{"formula": "RuFe2Al3", "sg": "P4/mmm", "case": "neutral Fe-on-Ru antisite, 24-atom cell, from the pure elements", "xc": "HSE06", "remark": "doubtful: it includes the strain energy of another functional's geometry", "formation energy [eV]": 1.50}
{"formula": "Cu2C3S3", "sg": "#2", "case": "Si substitutional on C (site 3 of 3), with 8.33% silicon", "xc": "PBEsol", "density of states within about 0.4 eV of the Fermi level [states/eV per atom]": 0.226}